crystal, method, result
"Cu with 0.075% Zr, 200 nm grains and Σ5(310) boundaries", our DFT code (PBE) with saddles, activation energy for diffusion of matrix atoms in the solute-covered GB 1.35 eV; grain-interior solute concentration 0.018 at%; seg. energy -1.63 eV; base-10 logarithm of the lifetime in hours 6.40
120 nm grain size Al–0.155% Y with Σ5(310) CSL boundaries, PBE saddle and defect formation energies, activation energy for diffusion of matrix atoms in the solute-covered GB 1.05 eV
Cu(0.072% B) alloy with 200 nm grains separated by Σ5(100) twist boundaries, DFT-PBE, activation energy for diffusion of matrix atoms in the solute-covered GB 1.47 eV; seg. energy -1.63 eV
120 nm grain size Al–0.15% Ca with Σ5(310) CSL boundaries, VASP (PBEsol) with Borisov's relation, activation energy for diffusion of matrix atoms in the solute-covered GB 1.31 eV; grain-interior solute concentration 0.044 at%; seg. energy -1.36 eV; base-10 logarithm of the lifetime in hours 3.61
90 nm grain size Cu–0.15% Y with Σ5(310) CSL boundaries, VASP (PBEsol) with Borisov's relation, activation energy for diffusion of matrix atoms in the solute-covered GB 1.83 eV; grain-interior solute concentration 0.025 at%; seg. energy -2.13 eV; base-10 logarithm of the lifetime in hours 6.43
"Cu with 0.18% Nb, 200 nm grains and Σ5(100) twist boundaries", DFT-PBE, activation energy for diffusion of matrix atoms in the solute-covered GB 1.18 eV; seg. energy -0.712 eV
"Cu with 0.072% Ta, 120 nm grains and Σ5(100) twist boundaries", VASP (PBEsol) with Borisov's relation, activation energy for diffusion of matrix atoms in the solute-covered GB 1.09 eV; grain-interior solute concentration 0.020 at%; seg. energy -0.607 eV; base-10 logarithm of the lifetime in hours 4.09
"Cu with 0.23% Zr, 30 nm grains and Σ5(100) twist boundaries", our DFT code (PBE) with saddles, activation energy for diffusion of matrix atoms in the solute-covered GB 1.07 eV; grain-interior solute concentration 0.000 at%; seg. energy -0.913 eV; base-10 logarithm of the lifetime in hours 3.53
"Al with 0.3% Ca, 50 nm grains and Σ5(310) boundaries", PBE saddle and defect formation energies, activation energy for diffusion of matrix atoms in the solute-covered GB 0.984 eV
60 nm grain size Al–0.24% Ca with Σ5(310) CSL boundaries, PBE saddle and defect formation energies, activation energy for diffusion of matrix atoms in the solute-covered GB 0.984 eV
70 nm grain size Cu–0.13% In with Σ5(310) CSL boundaries, DFT-PBE, activation energy for diffusion of matrix atoms in the solute-covered GB 1.08 eV; seg. energy -0.940 eV